Formula; Method; Remark; Diffusion barrier for hops on the terrace above the step [eV]; E_d for hopping along the lower side of the step edge [eV]; Barrier for adatom descent by rolling over the step edge, from the upper-edge site [eV]; Excess energy of the hop-down transition state over the terrace-hop transition state [eV]; Push-out barrier for step descent, from the upper edge [eV]; E_ES (exchange), descent saddle relative to terrace saddle [eV]
one adsorbed ruthenium atom at a step with a triangular microfacet (B type) on the (111) surface of iridium; r2SCAN+rVV10; "this method missed its lab check on barriers; functionals disagree on its spin"; 0.253; 0.835; 0.407; 0.186; 0.518; 0.297